| Crystal | Symmetry | Theory | Enthalpy of formation [eV per atom] |
|---|---|---|---|
| LiPdGa₂ | Fm3̄m, cubic | DFT (PBE) | -0.53 |